Simulation summary

| Formula | Space group | Case | Functional | Remark | Result |
|---|---|---|---|---|---|
| non-crystalline In–Ga–Zn oxide with [In]:[Ga]:[Zn] = 2:3:1 | - | In atom (neighbours O at 2.09, 2.13, 2.15, 2.24, 2.26 and 2.31 Å; nearest metal In at 3.25 Å; 3.88 Å from the defect) at an O vacancy (charge +1; the missing O was bonded to 1 In, 1 Ga and 1 Zn; nearest metals Ga at 1.7 Å, Zn at 2.0 Å, In at 2.1 Å, In at 3.2 Å and Zn at 3.5 Å) | HSE06 on r²SCAN geometries | not checked against measurements; a learned potential made the glass; this method's Ga and In couplings were 30 to 70% too small in two measured radicals; the isotropic part lacks core polarization; this form is never the stable one in HSE06 | isotropic ¹¹⁵In HFCC 49.6 MHz; principal ¹¹⁵In hyperfine coupling constant of least magnitude 47.5 MHz; ¹¹⁵In HFCC (intermediate-magnitude principal component) 47.7 MHz; largest-magnitude principal value of the ¹¹⁵In hyperfine tensor 53.4 MHz |
| H3O⁺-assisted cleavage of the Si–N bond of SiH(OH)2-NHSiH3 (a Si3N4 model cluster) by HF in water | - | associative route in 1 M pre-associated etchant with 3 extra explicit solvent waters | LC-ωPBE-D3(BJ)/SMD//B3LYP-D4 | this method missed its lab check | Gibbs free energy of association of the separated reactants into the reactant complex at 25 °C 21.1 kJ/mol; Gibbs free energy difference ΔG at 25 °C of transition state 1 (Si-F formation accompanied by H transfer) with respect to the sum of the isolated reactants 29.8 kJ/mol; Gibbs free energy change for forming the intermediate adduct from the separated reactants at 25 °C -28.0 kJ/mol; Gibbs energy at 25 °C of the second transition state, where the silicon–nitrogen bond breaks, referenced to infinitely separated reactants -13.4 kJ/mol; G(product complex) − G(separated reactants) at 25 °C -60.6 kJ/mol |
| bare TiN(100) | - | reaction RuCp2 → C10H9Ru* + H* (by C-H scission, with the H going to the surface's N; RuCp2 = bis(cyclopentadienyl)ruthenium) at a full inhibitor layer of bis(dimethylamino)dimethylsilane (bound by SiMe2(NMe2)2 → SiC4H12N* + C2H6N*; 1.1 per nm²), less one molecule per cell,, 1.78 nm² cell | r²SCAN+rVV10 | not checked against measurements | transition-state energy referenced to the reactants at infinite separation 0.12 eV; energy barrier with respect to the adsorbed state 0.96 eV; increase in TS energy caused by the inhibitor, relative to the uninhibited surface, each at its best site -0.12 eV; energy change of reaction from isolated reactants to adsorbed products -0.21 eV |
| MgNiGe | Pnma | r2SCAN structure, axes b < a < c | HSE06 + Boltzmann transport with a constant mean free path | the same calculation in r2SCAN missed its lab check; the mean Hall coefficient's sign depends on the scattering that is assumed; so anisotropic that a polycrystal's value can lie far from the mean | ordinary RH (B ∥ a, B → 0, 295 K) -0.746 ×10⁻¹⁰ m³/C; ordinary low-field Hall coefficient RH for B ∥ b at 295 K (negative for electrons) -0.275 ×10⁻¹⁰ m³/C; initial slope dρ_H/dB of the ordinary Hall resistivity at 295 K for B ∥ c (negative if electron-like) -0.533 ×10⁻¹⁰ m³/C; ordinary RH at 295 K (low-field limit, directional average, negative if electron-like) -0.518 ×10⁻¹⁰ m³/C |